First-principles data

| crystal | system | method | remark | Ea,des of the gaseous product at 250 °C (Arrhenius) [eV] | log10 of the rate coefficient for desorption of the gaseous product in s⁻¹ at 250 °C |
|---|---|---|---|---|---|
| non-crystalline HfO2 with 6.7 surface OH groups per square nanometer | reaction CHO2* + H2O → HCOOH + OH* at a full inhibitor layer of HCOOH (bound by HCOOH + OH* → CHO2* + H2O; 6.7 per nm²), supercell area 1.19 nm², p_gas = 10 Pa | transition-state theory on HSE06-D3(BJ)//r²SCAN+rVV10 | r2SCAN+rVV10 missed its lab check on layers' densities and losses; one patch of a glass that a learned potential made; with estimated vibrations | 0.58 | 13.0 |